Calculated properties

AuTi4AsC2 (space group P-6m2) by r2SCAN -> calculated density 7.435 g/cm^3, average nearest-neighbor distance 2.291 Å, lattice constant a 3.137 Å, lattice parameter c 12.77 Å, mean distance d_avg of the 6 nearest atoms from the C site 2.145 Å
W2Sn2S3Se5 (space group P3m1) by r2SCAN+rVV10 -> calculated density 6.770 g/cm^3, average nearest-neighbor distance 2.559 Å, lattice constant a 3.568 Å, lattice parameter c 24.38 Å, mean distance d_avg of the 6 nearest atoms from the W site 2.525 Å
LiCoC4O4 (space group I-4m2) by r2SCAN -> calculated density 2.245 g/cm^3, average nearest-neighbor distance 1.330 Å, lattice constant a 7.681 Å, lattice parameter c 4.462 Å, mean distance d_avg of the 4 nearest atoms from the Li site 2.176 Å
Bi3ScSe4Te2 (space group Cm) by rev-vdW-DF2 -> calculated density 6.912 g/cm^3, average nearest-neighbor distance 2.853 Å, lattice constant a 19.77 Å, unit-cell parameter b 4.149 Å, lattice parameter c 7.327 Å, β (conventional cell) 96.45 deg
intermetallic CaLi2Al (space group P63/mmc) by r2SCAN -> calculated density 1.474 g/cm^3, average nearest-neighbor distance 2.839 Å, lattice constant a 4.727 Å, lattice parameter c 9.421 Å, mean distance d_avg of the 10 nearest atoms from the Li site 3.004 Å
AgHSe (space group Cc) by PBEsol -> calculated density 5.637 g/cm^3, average nearest-neighbor distance 1.865 Å, unit-cell parameter b 6.817 Å, lattice parameter c 5.925 Å, β (conventional cell) 90.31 deg
intermetallic Rh2AgCu3 (space group P4/mmm) by r2SCAN -> calculated density 10.48 g/cm^3, average nearest-neighbor distance 2.614 Å, lattice constant a 2.720 Å, lattice parameter c 10.80 Å, mean distance d_avg of the 12 nearest atoms from the Rh site 2.636 Å
intermetallic IrRh2Fe3Pt2 (space group Fmmm) by PBEsol -> calculated density 14.82 g/cm^3, average nearest-neighbor distance 2.659 Å, lattice constant a 7.495 Å, unit-cell parameter b 7.547 Å, lattice parameter c 7.571 Å, mean distance d_avg of the 12 nearest atoms from the Pt site 2.665 Å